Calculated properties

When an O atom (neighbours Ga at 1.91 Å (which has 4 O), Zn at 1.98 Å (4 O), In at 2.12 Å (6 O), In at 2.24 Å (5 O)) in amorphous In-Ga-Zn oxide (In:Ga:Zn = 1:4:1) (defect-free, quenched sample 7, 1 eV broadening, energy scale calibrated to ZnO's measured peak) is calculated with LAK with a full core hole on r²SCAN geometries (remark: not checked against measurements; a learned potential made the glass), the oxygen K-edge photoabsorption cross section at peak 1 of 2 is 1.12 Mb and the maximum cross-section σ_max of O K-edge absorption peak 2 of 2 is 0.98 Mb.

When an O atom (neighbours Zn at 2.05 Å (which has 4 O), Zn at 2.08 Å (4 O), In at 2.10 Å (5 O), In at 2.16 Å (4 O); 2.46 Å from the defect) at an O vacancy (charge +2; the missing O was bonded to 3 In and 1 Zn; nearest metals In at 2.5 Å, In at 2.6 Å, Zn at 2.7 Å, In at 2.9 Å and In at 3.4 Å) in amorphous oxide with a metal composition of In:Ga:Zn = 3:1:1 (1 eV broadening applied, energy calibrant: measured ZnO peak) is calculated with LAK with a full core hole on r²SCAN geometries (remark: not checked against measurements; a learned potential made the glass), the oxygen K-edge photoabsorption cross section at peak 1 of 3 is 1.15 Mb, the maximum cross-section σ_max of O K-edge absorption peak 2 of 3 is 0.75 Mb and the O K-edge XAS peak height (absolute cross section, 3rd of 3 peaks) is 0.56 Mb.

We ran LAK with a full core hole on r²SCAN geometries on an O atom (of a hydroxyl; neighbours In at 2.23 Å (which has 6 O), In at 2.26 Å (5 O), In at 2.40 Å (6 O); H at 0.984 Å; 0.98 Å from the defect) at interstitial H (charge +1; as a hydroxyl; nearest metals Ga at 2.5 Å, In at 2.6 Å, In at 2.6 Å, In at 2.8 Å and Zn at 3.2 Å) in amorphous oxide with a metal composition of In:Ga:Zn = 2:3:1 (1 eV broadening applied, energy calibrant: measured ZnO peak) (remark: not checked against measurements; a learned potential made the glass; includes a lasting rearrangement of the glass) and found that its oxygen K-edge photoabsorption cross section at peak 1 of 3 is 1.05 Mb, its maximum cross-section σ_max of O K-edge absorption peak 2 of 3 is 1.31 Mb and its O K-edge XAS peak height (absolute cross section, 3rd of 3 peaks) is 1.26 Mb.

When an O atom (neighbours Zn at 1.87 Å (which has 4 O), Zn at 1.92 Å (5 O), Zn at 1.92 Å (4 O), Zn at 2.08 Å (5 O)) in amorphous Ga-Zn oxide (Ga:Zn = 1:5) (defect-free, quenched sample 4, 1 eV broadening, energy scale calibrated to ZnO's measured peak) is calculated with r²SCAN with a full core hole (remark: not checked against measurements; a learned potential made the glass), the oxygen K-edge photoabsorption cross section at peak 1 of 3 is 1.15 Mb, the maximum cross-section σ_max of O K-edge absorption peak 2 of 3 is 0.55 Mb and the O K-edge XAS peak height (absolute cross section, 3rd of 3 peaks) is 0.53 Mb.

We ran LAK with a full core hole on r²SCAN geometries on an O atom (neighbours Ga at 1.83 Å (which has 4 O), Zn at 1.84 Å (4 O), Zn at 1.94 Å (5 O)) in amorphous Ga-Zn mixed oxide with a molar Ga-to-Zn ratio of 1:2 (sample 3, generated by quenching, no defect introduced, smeared by 1 eV, energy axis anchored to the peak position measured for ZnO) (remark: not checked against measurements; a learned potential made the glass) and found that its oxygen K-edge photoabsorption cross section at peak 1 of 3 is 0.87 Mb, its maximum cross-section σ_max of O K-edge absorption peak 2 of 3 is 1.00 Mb and its O K-edge XAS peak height (absolute cross section, 3rd of 3 peaks) is 0.58 Mb.

We ran r²SCAN with half a core hole on an O atom (neighbours Ga at 1.86 Å (which has 4 O), Zn at 1.94 Å (4 O), Zn at 2.01 Å (4 O), In at 2.32 Å (6 O)) in amorphous In-Ga-Zn oxide (In:Ga:Zn = 1:1:2) (defect-free, quenched sample 7, 1 eV broadening, energy scale calibrated to ZnO's measured peak) (remark: not checked against measurements; a learned potential made the glass) and found that its oxygen K-edge photoabsorption cross section at peak 1 of 2 is 1.08 Mb and its maximum cross-section σ_max of O K-edge absorption peak 2 of 2 is 1.55 Mb.

When an O atom (neighbours Ga at 1.84 Å (which has 4 O), In at 2.09 Å (4 O), In at 2.14 Å (5 O); 2.75 Å from the defect) at an O vacancy (charge +2; the missing O was bonded to 2 In and 1 Ga; nearest metals In at 2.1 Å, In at 2.3 Å, Ga at 2.7 Å, Ga at 3.3 Å and Ga at 3.9 Å) in underdense amorphous InGaZnO4 of density 4.75 g/cm³ (1 eV broadening applied, energy calibrant: measured ZnO peak) is calculated with r²SCAN with half a core hole (remark: not checked against measurements; a learned potential made the glass), the oxygen K-edge photoabsorption cross section at peak 1 of 3 is 0.76 Mb, the maximum cross-section σ_max of O K-edge absorption peak 2 of 3 is 1.03 Mb and the O K-edge XAS peak height (absolute cross section, 3rd of 3 peaks) is 0.47 Mb.

We ran LAK with a full core hole on r²SCAN geometries on an O atom (neighbours Zn at 1.95 Å (which has 4 O), Zn at 1.96 Å (4 O), Zn at 2.06 Å (4 O), Zn at 2.10 Å (4 O)) in amorphous In-Zn mixed oxide with a molar In-to-Zn ratio of 1:5 (sample 2, generated by quenching, no defect introduced, smeared by 1 eV, energy axis anchored to the peak position measured for ZnO) (remark: not checked against measurements; a learned potential made the glass) and found that its oxygen K-edge photoabsorption cross section at peak 1 of 4 is 1.13 Mb, its maximum cross-section σ_max of O K-edge absorption peak 2 of 4 is 1.00 Mb, its O K-edge XAS peak height (absolute cross section, 3rd of 4 peaks) is 0.41 Mb and its O K-edge XAS peak cross-section (peak 4 of 4) is 0.41 Mb.

We ran LAK with a full core hole on r²SCAN geometries on an O atom (neighbours Zn at 1.92 Å (which has 4 O), Zn at 2.03 Å (5 O), Zn at 2.08 Å (4 O), In at 2.24 Å (6 O)) in amorphous oxide with a metal composition of In:Ga:Zn = 1:3:6 (sample 5, generated by quenching, no defect introduced, smeared by 1 eV, energy axis anchored to the peak position measured for ZnO) (remark: not checked against measurements; a learned potential made the glass) and found that its oxygen K-edge photoabsorption cross section at peak 1 of 2 is 0.94 Mb and its maximum cross-section σ_max of O K-edge absorption peak 2 of 2 is 1.04 Mb.

We ran LAK with a full core hole on r²SCAN geometries on an O atom (neighbours Ga at 1.81 Å (which has 4 O), Zn at 1.94 Å (3 O), In at 2.09 Å (5 O); 2.86 Å from the defect) at an O vacancy (charge 0; the missing O was bonded to 1 Ga and 3 Zn; nearest metals Zn at 1.6 Å, Ga at 1.7 Å, Zn at 2.3 Å, Zn at 2.5 Å and In at 3.2 Å) in amorphous oxide with a metal composition of In:Ga:Zn = 3:2:1 (1 eV broadening applied, energy calibrant: measured ZnO peak) (remark: not checked against measurements; a learned potential made the glass) and found that its oxygen K-edge photoabsorption cross section at peak 1 of 3 is 1.05 Mb, its maximum cross-section σ_max of O K-edge absorption peak 2 of 3 is 0.84 Mb and its O K-edge XAS peak height (absolute cross section, 3rd of 3 peaks) is 0.43 Mb.

When an O atom (neighbours Ga at 1.96 Å (which has 6 O), Ga at 1.98 Å (5 O), In at 2.18 Å (6 O), In at 2.26 Å (5 O)) in amorphous In-Ga mixed oxide with a molar In-to-Ga ratio of 1:2 (sample 1, generated by quenching, no defect introduced, smeared by 1 eV, energy axis anchored to the peak position measured for ZnO) is calculated with LAK with a full core hole on r²SCAN geometries (remark: not checked against measurements; a learned potential made the glass), the oxygen K-edge photoabsorption cross section at peak 1 of 3 is 1.04 Mb, the maximum cross-section σ_max of O K-edge absorption peak 2 of 3 is 0.88 Mb and the O K-edge XAS peak height (absolute cross section, 3rd of 3 peaks) is 0.91 Mb.

We ran r²SCAN with half a core hole on an O atom (neighbours Ga at 1.77 Å (which has 4 O), Ga at 1.79 Å (4 O)) in amorphous In-Ga mixed oxide with a molar In-to-Ga ratio of 1:1 (sample 8, generated by quenching, no defect introduced, smeared by 1 eV, energy axis anchored to the peak position measured for ZnO) (remark: not checked against measurements; a learned potential made the glass) and found that its oxygen K-edge photoabsorption cross section at peak 1 of 2 is 1.00 Mb and its maximum cross-section σ_max of O K-edge absorption peak 2 of 2 is 0.88 Mb.